LAK on r²SCAN geometries run on amorphous 1:1:2 indium-gallium-zinc oxide, O atom (bonded to 2 Ga and 1 Zn; 3.65 Å from the defect) at interstitial H (charge -1; as a hydroxyl; nearest metals Zn at 2.3 Å, Zn at 2.3 Å, Ga at 2.5 Å, Ga at 2.8 Å and In at 3.0 Å) (remark: such values missed their lab check; a learned potential made the glass; metals trap two of the electrons, and in HSE06 such forms are almost never as stable as charge +1; the sign means little, as η is near 1) finished: C_Q(¹⁷O) = 4.90 MHz